First-principles data

Task: estimate the hybrid DFT (HSE06) result for Si-site Sc in 4H-silicon carbide (4H polytype, charge 0, spin 1/2, on the quasi-cubic site of Si, about Cs symmetry, nucleus: C with 3 Si at 1.86 to 1.88 Å and 1 Sc at 2.16 Å, with the most spin).
Answer: isotropic ¹³C hyperfine coupling a 53.5 MHz, axial ¹³C hyperfine coupling b (A∥ = a + 2b) 50.2 MHz, net spin on the atom (in its Voronoi cell) 0.524 electrons, net s spin on the atom (in its PAW sphere) 0.017 electrons and net p spin on the atom (in its PAW sphere) 0.284 electrons